Computed values

Within LDA, wurtzite GaN alloyed with Lu at 8.33% of the cation sites ((0001) film at 0% biaxial strain, one quasi-random Ga44Lu4N48 cell, uniform polarization reversal through the layered hexagonal structure) (remark: not checked against measurements) is found to have an activation barrier for ferroelectric switching of 514.3 meV per formula unit, an energy of the switched state relative to the initial state, with the dopant sites unchanged of 0.0 meV per formula unit and a spontaneous polarization Ps (half the switched charge along c) of 131.2 μC/cm².

Within RPBE, Au2 cluster on Co(0001) (lowest heaped or upright form) is found to have a shortest intracluster Au–Au distance of 2.57 Å, a nearest-neighbor distance to a surface Co atom of 2.59 Å, a Σq_Bader over the cluster atoms of -0.44 e, a net spin magnetization of the cluster by Hirshfeld partitioning of 0.1 μB and a cluster–substrate binding energy excluding the relaxation of the detached cluster (positive = bound) of 1.99 eV.

The removal of one surface atom as Au(g) on initially bare Au(100), after adsorbing 3.0 Br per nm² (1.34 nm² cell) was studied in r2SCAN+rVV10 (remark: not checked against measurements; an upper bound), where its ΔE_rem (minimum over sites found, any ligands supplied by the surface) equals 4.16 eV.

the gas-phase reaction NbCl5(AsH3) → NbCl5 + AsH3 was studied in r2SCAN-D4//PBE0-D3(BJ) (remark: not checked against measurements), where its bond dissociation enthalpy at 298 K equals 35.7 kJ/mol.

Within r2SCAN on r2SCAN+rVV10 geometries, the reaction Si-N + NH3 → Si-NH2 + H-N of one molecule with one Si-N bond in vitreous Si3N4 (at one 1.74 Å bond picked as typical, with the attacked Si bonded to 4 N, and the leaving N to 3 Si at angles of 109° and 130° to the bond) (remark: barely checked against measurements; a learned potential made the glass; other bonds change too; probably about 0.2 eV too low, to judge by coupled cluster on molecules; includes the molecule's move from another atom, where it may react more easily; the attacked bond doesn't fully break; a higher saddle may lie on the way) is found to have an activation energy relative to the molecule's lowest-energy state next to the bond of 1.38 eV.

An O atom (bonded to 3 In and 1 Ga; 3.71 Å from the defect) at an O vacancy holding two H (charge 0; as two H on metals; the missing O was bonded to 3 In; nearest metals In at 1.7 Å, In at 2.3 Å, In at 2.3 Å, In at 3.1 Å and In at 3.6 Å) in amorphous mixed oxide of indium, gallium and zinc in the atomic proportions 10:1:1 was studied in r2SCAN (remark: not checked against measurements; a learned potential made the glass; with the core hole its sign may differ), where its ΔEB(O 1s, initial state) with respect to the pristine-film O average equals 0.41 eV and its O 1s binding energy shift in the initial-state approximation, relative to the same atom without the defect equals 0.01 eV.

the elementary step CH4* → CH3* + H* at the Hf/N-terminated (100) surface of HfN was studied in harmonic transition-state theory on r2SCAN+rVV10//rev-vdW-DF2 (remark: the same calculation in rev-vdW-DF2 missed its lab check on barriers), where its log10 of the reactive sticking coefficient at 300 °C equals -9.6.

a neutral Li atom interacting with a neutral Re atom in vacuum (lowest electronic state found, spin-unrestricted) was studied in scalar-relativistic PBE0 (remark: unlike r2SCAN's), where its net number of unpaired electrons at 0.3 Å equals 2, its net number of unpaired electrons at 0.35 Å equals 2, its net number of unpaired electrons at 0.4 Å equals 2, its net number of unpaired electrons at 0.45 Å equals 2, its net number of unpaired electrons at 0.7 Å equals 2 and its net number of unpaired electrons at 0.8 Å equals 2.

Within r2SCAN, an O atom (bonded to 1 In, 1 Ga and 1 Zn; 3.76 Å from the defect) at an O vacancy (charge +2; the missing O was bonded to 3 In and 1 Ga; nearest metals Ga at 2.1 Å, In at 2.4 Å, In at 2.4 Å, In at 2.6 Å and In at 3.1 Å) in low-density non-crystalline InGaZnO4 (mass density 5.53 g/cm³) (remark: such values missed their lab check; a learned potential made the glass) is found to have a ¹⁷O NMR quadrupolar coupling parameter C_Q of 4.04 MHz and an electric-field-gradient (EFG) asymmetry η of 0.34.

H2 adsorbed on TiN(111) surface with 1 ML of NH at the lattice positions of the next N layer (0.93 nm² cell) was studied in rev-vdW-DF2//r2SCAN+rVV10 (remark: not checked against measurements), where its energy of molecular adsorption, with negative values meaning bound equals -0.06 eV.

Ta3 cluster on Cu(100) (lowest flat-lying form) was studied in r2SCAN+rVV10, where its shortest intracluster Ta–Ta distance equals 2.51 Å, its nearest-neighbor distance to a surface Cu atom equals 2.49 Å, its Σq_Bader over the cluster atoms equals 1.25 e, its net spin magnetization of the cluster by Hirshfeld partitioning equals 0.4 μB and its cluster–substrate binding energy excluding the relaxation of the detached cluster (positive = bound) equals 9.41 eV.

a freestanding ZrO2 membrane with (110) faces and 4 cation layers, derived from the tetragonal P42/nmc polymorph (indexed on a 3.6 × 3.6 × 5.2 Å cell, with 2 H2O taken up on each face per 26 Å² cell) was studied in HSE06 on r2SCAN+rVV10 geometries (remark: not checked against measurements; sensitive to the arrangement of H; the k-mesh can miss a band edge), where its ionization energy averaged over both surfaces equals 6.71 eV, its mean electron affinity of the two faces equals 0.86 eV and its calculated bandgap (counting any surface states) equals 5.8 eV.